Computed values

When Pb substituting for Al (next to 6 Al, 3 Hf and 3 Nb) in Hf3NbAl2C2 in P3m1 (1 in 8) is calculated with MS-B86bl (remark: doubtful: it includes the strain energy of another functional's geometry), the substitutional energy is 0.26 eV.
We ran PET-OMAD-S (machine-learned potential) on Sc3Si5 in P-62m and found that its Hill shear modulus is 75.41 GPa, its aggregate Young's modulus Y (VRH) is 181.2 GPa, its elastic stiffness coefficient c11 is 202.6 GPa, its elastic stiffness coefficient c12 is 49.25 GPa, its elastic stiffness coefficient c13 is 55.64 GPa and its elastic stiffness coefficient c33 is 183.4 GPa.
When Hg substituting for In (site 2 of 2) in NaScIn2Cl6 in R3 (1 in 8) is calculated with GGA-PBEsol, the substitutional energy is 1.59 eV.
When ordered Sr4Te1.5Se1.5 in C2/m, no. 12 is calculated with vdW-DF-cx (remark: doubtful: it includes the strain energy of another functional's geometry), the mixing energy relative to Sr4Te3 and Sr4Se3 in the R-3m structure is 20.34 meV per atom.
When a Zn-for-Ga substitution (Zn_Ga) (next to 4 Cu, 9 Ga and 1 Sc) in Ga7Cu5Sc in Cm, no. 8 (sublattice concentration 1/14) is calculated with GGA-PBEsol, the electronic density of states near the Fermi level (within about 0.4 eV) is 0.261 states/eV per atom.
When a Cd-for-Fe substitution (Cd_Fe) in α-iron disilicide (sublattice concentration 1/8) is calculated with WC, the electronic density of states near the Fermi level (within about 0.4 eV) is 0.442 states/eV per atom, the DOS spin polarization near EF is 20.64 %, the total spin moment per cell is 2.42 Bohr magnetons and the largest atomic spin magnetic moment is 0.464 Bohr magnetons.
We ran r2SCAN meta-GGA on an As-for-S substitution (As_S) (site 3 of 3) in Sn2ZrS3Se3 in P3m1, no. 156 (sublattice concentration 1/12) (remark: doubtful: it includes the strain energy of another functional's geometry) and found that its substitutional energy is 1.98 eV.
When Sn2GaSb (110) in I-42d, no. 122 (9.0 Å thin film) is calculated with GGA-PBEsol, the surface formation energy is 0.61 J m⁻².